{"compound": "HfZrPt2GaBi", "space_group": "I-4", "method": "HSE06", "hole mass (harmonic mean over directions) [m_e]": 0.380, "energy of mixing from Zr2Pt2GaBi and Hf2Pt2GaBi in the I-42d structure [meV/atom]": -0.406}
{"compound": "Zn12Sb5As3O24", "space_group": "P1", "method": "TM", "hole mass (harmonic mean over directions) [m_e]": 2.707}
{"compound": "La2PbI2", "space_group": "P-3m1", "system": "freestanding sheet, number of layers: 3", "method": "HISS+SOC", "remark": "doubtful: the gap is so narrow that the bands may be inverted", "hole mass (harmonic mean over directions) [m_e]": 0.341}
{"compound": "ordered Mg0.8Zn0.2Se", "space_group": "I-4m2", "method": "mBEEF", "hole mass (harmonic mean over directions) [m_e]": 0.663}
{"compound": "SrY2O4", "space_group": "Fd-3m", "method": "LAK", "hole mass (harmonic mean over directions) [m_e]": 1.597}
{"compound": "CdHg2SeTe2", "space_group": "C2", "method": "PBEsol", "hole mass (harmonic mean over directions) [m_e]": 0.594}
{"compound": "Mg4Te3SO16", "space_group": "P-43m", "method": "PBEsol", "remark": "doubtful", "hole mass (harmonic mean over directions) [m_e]": 4.036}
{"compound": "CsKAcBiTe4", "space_group": "P2/m", "method": "BEEF-vdW", "hole mass (harmonic mean over directions) [m_e]": 0.580, "shear modulus (Hill average) [GPa]": 12.62, "Young's modulus (Hill average) [GPa]": 32.05, "highest zone-centre vibration of the computed cell [cm⁻¹]": 120.6, "Poisson's ratio (Hill average)": 0.270, "longitudinal speed of sound in a polycrystal [km/s]": 2.754}
{"compound": "CdZn5O6", "space_group": "Cm", "method": "r2SCAN", "hole mass (harmonic mean over directions) [m_e]": 0.496}
{"compound": "HfP2O6Cl2", "space_group": "P-3m1", "method": "LDA", "hole mass (harmonic mean over directions) [m_e]": 3.416}
{"compound": "LaLu2AlO6", "space_group": "Pmn21", "method": "mBEEF", "remark": "doubtful", "hole mass (harmonic mean over directions) [m_e]": 2.648}
{"compound": "SrZnO2", "space_group": "Cmcm", "method": "MS1", "remark": "doubtful", "hole mass (harmonic mean over directions) [m_e]": 1.225}
{"compound": "Tl2SeI4", "space_group": "I4/mmm", "method": "LDA", "hole mass (harmonic mean over directions) [m_e]": 0.841}
{"compound": "AgZnGaS3", "space_group": "Cm", "method": "LDA", "remark": "doubtful", "hole mass (harmonic mean over directions) [m_e]": 1.077}
{"compound": "Sr2SeBr2", "space_group": "R-3m", "method": "PBEsol+D3(BJ)+SOC", "hole mass (harmonic mean over directions) [m_e]": 0.885}
{"compound": "rock salt YN", "method": "HLE16", "hole mass (harmonic mean over directions) [m_e]": 0.419}